| Crystal | Symmetry | Method | Magnetic moment [Bohr magnetons per atom] |
|---|---|---|---|
| Sn3Se2S | Pnma | r2SCAN+rVV10 | 0.00 |